Q: What does r2SCAN+D3(BJ) give for Pt5PdTe12 in C2/m?
A: The crystallographic density Dx is 9.293 g/cc, the avg. NN distance rNN is 2.687 angstrom, the unit-cell parameter a is 6.916 angstrom, the length of lattice vector b is 11.99 angstrom, the c-axis lattice parameter is 11.49 angstrom and the lattice angle β of the conventional cell is 101.5 degrees.

Q: What does PBEsol give for Se substituting for I in Li3ClI2 in Imm2 (1 in 10)?
A: The total magnetic moment per cell is 1 μB and the largest single-site spin moment (m_max) is 0.461 μB.

Task: estimate the HSE06 result for neutral selenium on the phosphorus site (SeP) in Zn4P6N12Se in I-43m (calculated in a cell of 46 atoms).
Answer: calculated widest gap in the density of states around EF 2.999 eV, calculated ε(lowest unoccupied) − ε(highest occupied) 1.479 eV, total magnetic moment per cell 1 μB and largest single-site spin moment (m_max) 0.144 μB

Task: estimate the rev-vdW-DF2 result for substitutional indium on the copper site (InCu) in Pt2CuAl in P4/mmm (1 out of 8) (remark: doubtful: it includes the strain energy of another functional's geometry).
Answer: substitution energy E_sub 0.52 eV

Q: What does r2SCAN+SOC give for the (10-11) surface of Pt3Ag2 in P-3m1 (9.4 Å film)?
A: The N(E) within ~0.2 eV of EF is 0.775 states/eV per atom.

Task: estimate the PBEsol result for the (1 0 1) surface plane of SrGa6 in P4/nbm (9.5-Å-thick slab) (remark: doubtful).
Answer: N(E) within ~0.2 eV of EF 0.395 states/eV per atom

Q: What does LDA give for MgPt3 in I4/mmm?
A: The N(E) within ~0.4 eV of EF is 0.703 states/eV per atom.

Q: What does BEEF-vdW give for the (10-10) surface plane of Ti5Si in R32 (4.3-Å-thick slab)?
A: The N(E) within ~0.2 eV of EF is 1.296 states/eV per atom.